r²SCAN predicts that the (110) surface of Au3Cu2Ge (space group P4/mmm) (6.6 Å film) has a near-Fermi-level density of states (DOS, window half-width ≈ 0.2 eV) of 0.408 states/eV per atom.